Computed values

r2SCAN shifted to the HSE06 gap run on Li10Mg4O9 (space group P42/nmc) finished: direct optical absorption onset E_onset at 1 μm⁻¹ = 5.61 eV, computed excess of the optical onset over the energy gap = 0.01 eV, direct optical absorption onset E_onset at 10 μm⁻¹ = 6.36 eV, 589 nm absorption coefficient due to k-conserving transitions = 0.00 per μm, ideal solar cell efficiency η (thickness L = 0.5 μm, direct absorption) = 0.0 %
r2SCAN shifted to the HSE06 gap run on Ba2La3Si3O12F (space group P63/m) finished: direct optical absorption onset E_onset at 1 μm⁻¹ = 6.83 eV, computed excess of the optical onset over the energy gap = 0.15 eV, direct optical absorption onset E_onset at 10 μm⁻¹ = 6.99 eV, 589 nm absorption coefficient due to k-conserving transitions = 0.00 per μm, ideal solar cell efficiency η (thickness L = 0.5 μm, direct absorption) = 0.0 %
r2SCAN shifted to the HSE06 gap + SOC run on BiClO3Se (space group Pnma) finished: direct optical absorption onset E_onset at 1 μm⁻¹ = 4.21 eV, computed excess of the optical onset over the energy gap = 0.14 eV, direct optical absorption onset E_onset at 10 μm⁻¹ = 4.35 eV, 589 nm absorption coefficient due to k-conserving transitions = 0.00 per μm, ideal solar cell efficiency η (thickness L = 0.5 μm, direct absorption) = 0.0 %
r2SCAN shifted to the HSE06 gap run on BaSi2O4(OH)2·2H2O (space group P2_1/c) finished: direct optical absorption onset E_onset at 1 μm⁻¹ = 7.41 eV, computed excess of the optical onset over the energy gap = 0.39 eV, direct optical absorption onset E_onset at 10 μm⁻¹ = 8.55 eV, 589 nm absorption coefficient due to k-conserving transitions = 0.00 per μm, ideal solar cell efficiency η (thickness L = 0.5 μm, direct absorption) = 0.0 %
r2SCAN+rVV10 shifted to the HSE06 gap run on KTbMgBr6 (space group P-31c) (remark: 4f levels left out) finished: direct optical absorption onset E_onset at 1 μm⁻¹ = 5.64 eV, computed excess of the optical onset over the energy gap = 0.11 eV, direct optical absorption onset E_onset at 10 μm⁻¹ = 5.73 eV, 589 nm absorption coefficient due to k-conserving transitions = 0.00 per μm, ideal solar cell efficiency η (thickness L = 0.5 μm, direct absorption) = 0.0 %
r2SCAN+rVV10 shifted to the HSE06 gap run on NaLiCa2Cl6 (space group R3) finished: direct optical absorption onset E_onset at 1 μm⁻¹ = 7.21 eV, computed excess of the optical onset over the energy gap = 0.05 eV, direct optical absorption onset E_onset at 10 μm⁻¹ = 7.55 eV, 589 nm absorption coefficient due to k-conserving transitions = 0.00 per μm, ideal solar cell efficiency η (thickness L = 0.5 μm, direct absorption) = 0.0 %
r2SCAN shifted to the HSE06 gap run on Ba3Ti4Ta4O21 (space group C2/c) finished: direct optical absorption onset E_onset at 1 μm⁻¹ = 4.37 eV, computed excess of the optical onset over the energy gap = 0.56 eV, direct optical absorption onset E_onset at 10 μm⁻¹ = 4.64 eV, 589 nm absorption coefficient due to k-conserving transitions = 0.00 per μm, ideal solar cell efficiency η (thickness L = 0.5 μm, direct absorption) = 0.0 %
r2SCAN+rVV10 shifted to the HSE06 gap run on Cd3Cl8Na2 (space group C2/m) finished: direct optical absorption onset E_onset at 1 μm⁻¹ = 5.36 eV, computed excess of the optical onset over the energy gap = 0.29 eV, direct optical absorption onset E_onset at 10 μm⁻¹ = 6.00 eV, 589 nm absorption coefficient due to k-conserving transitions = 0.00 per μm, ideal solar cell efficiency η (thickness L = 0.5 μm, direct absorption) = 0.0 %